* clean NiAl(110), C atom (in C5O5W; bonded to O and W, and to Ni of the surface) of reacted W(CO)6 (split into C5O5W (on Al and Ni) and CO (on Ni)), at a coverage of 1.08/nm²: RPBE ΔSCF on r²SCAN+rVV10 geometries (remark: its lab check passed, but had no case like this; other products may be lower) core-level C 1s binding energy (from the Fermi level, calibrated to one measured line) 285.41 eV
* an isolated pair of neutral Hf and Ir atoms, lowest electronic state found, classical scattering by the repulsive part of the potential, Hf striking Ir at rest, by laboratory energy: scalar-relativistic r²SCAN (remark: not checked against measurements) nuclear stopping cross section (at 193 eV) 482 eV Å², nuclear stopping cross section (at 579 eV) 1000 eV Å², nuclear stopping cross section (at 1929 eV) 2050 eV Å², nuclear stopping cross section (at 5786 eV) 3670 eV Å²
* interstitial H near the interface of pseudomorphic Ge on Si(001), 2.7 Å into the Si from interface 1, bonded to 1 Ge + 1 Si at charge +1, bonded to 1 Si at charge -1: TASK (remark: one site in one model; one charge is only metastable; its depth differs with its charge; the same calculation in HSE06 missed its lab check) transition level above valence band of Ge (+1/0) -0.10 eV, transition level above valence band of Ge (+1/-1) -0.32 eV
* gallium–mercury neutral-atom pair in isolation, lowest electronic state found, relative to the separated-atom limit: scalar-relativistic r²SCAN (remark: not checked against measurements) interaction energy (0.35 Å apart) 8595.4 eV, interaction energy (0.4 Å apart) 5895.5 eV, interaction energy (0.45 Å apart) 4168.4 eV, interaction energy (0.5 Å apart) 2989.5 eV, interaction energy (0.6 Å apart) 1571.5 eV, interaction energy (0.7 Å apart) 880.3 eV
* amorphous InGaZnO_x (In/Ga/Zn molar ratio 3/1/2), In atom (neighbours O at 2.05, 2.09, 2.09 and 2.11 Å; nearest metal Zn at 3.14 Å; 2.36 Å from the defect) at an O vacancy (charge +2; the missing O was bonded to 2 In and 2 Zn; nearest metals Zn at 2.1 Å, In at 2.4 Å, In at 2.5 Å, Zn at 2.5 Å and In at 3.2 Å): r²SCAN ΔSCF (remark: not checked against measurements; a learned potential made the glass; without the cell's charged background, about 0.2 eV higher per unit of positive charge) core-level In 3d binding-energy shift (relative to its element's mean in the defect-free film) 0.56 eV
* surface reaction SiHN(CH3)2(ads) → SiN(CH3)2(ads) + H(ads) on C49-TiSi2(021) with Si termination (lattice parameters a < c < b): r²SCAN+rVV10//rev-vdW-DF2 (remark: the same calculation in rev-vdW-DF2 missed its lab check) activation barrier from the adsorbed reactant 0.47 eV
* P42/mnm SnO2 with [As_Sn] = 1.1×10²¹ cm⁻³ (4.17% of Sn sites), neutral dopants in a periodic supercell, undoped r2SCAN lattice parameters, without SOC: LAK on r²SCAN geometries (remark: the same calculation in HSE06 missed its lab check; the Fermi level is uncertain) Fermi level above the valence band edge 2.978 eV, rise of the absorption edge 0.976 eV
* amorphous InGaZnO_x (In/Ga/Zn molar ratio 1/3/6), O atom (bonded to 1 Ga and 3 Zn; 2.58 Å from the defect) at an O vacancy holding two H (charge +2; as one H on metal and a hydroxyl; the missing O was bonded to 1 Ga and 3 Zn; nearest metals Ga at 1.8 Å, Zn at 2.1 Å, Zn at 2.3 Å, Zn at 2.8 Å and Zn at 3.3 Å): r²SCAN (remark: not checked against measurements; a learned potential made the glass; the structure isn't a minimum in HSE06; without the cell's charged background, about 0.2 eV higher per unit of positive charge; with the core hole its sign may differ) initial-state O 1s binding-energy shift (relative to its element's mean in the defect-free film) 0.44 eV, initial-state O 1s binding-energy shift (relative to the same atom without the defect) 0.60 eV
* the aqueous cleavage of the Si-O bond of Si(OH)2F-OSiH3 (a cluster model of SiO2) by acid hydrolysis with H3O⁺, 3 further explicit waters, etchant at 1 mol/L, associative path: PBE0-D3(BJ)/SMD//B3LYP-D4 (remark: this method missed its lab check; probably too high, as the hydronium must stay beside the bond) Gibbs energy barrier at 25 °C (largest rise from the reactants or any minimum reached first) 81.9 kJ/mol, log10 of the Eyring rate per bond in s⁻¹ (25 °C, 1 mol/L of etchant) -1.6
* AlZr3 (space group Pm-3m), V_Al defect: r²SCAN + dilute-defect thermodynamics with r²SCAN vibrations (remark: this method missed its lab check on diffusion in compounds) log10 of the equilibrium concentration per lattice site at 400 °C (stoichiometric crystal) -18.2, log10 of the equilibrium concentration per lattice site at 400 °C (0.2 at.% excess Al) -20.5, log10 of the equilibrium concentration per lattice site at 400 °C (0.2 at.% excess Zr) -16.0
* the gas-phase ion-pair formation e⁻ + IrCp(NH3) → Ir(NH3)⁺ + Cp⁻ + e⁻: B2GP-PLYP-D3(BJ)//ωB97X-D3(BJ) (remark: not checked against measurements) thermochemical threshold energy at 0 K 8.74 eV
* Al3Ru2 (space group I4/mmm), diffusion of interstitial F: PBEsol on rescaled r²SCAN geometries (remark: not checked against measurements; the barrier differs much at the rougher settings that chose the path) migration barrier for diffusion within the (001) plane (without zero-point energy) 0.57 eV, migration barrier for diffusion within the (001) plane (with zero-point energy from r2SCAN) 0.57 eV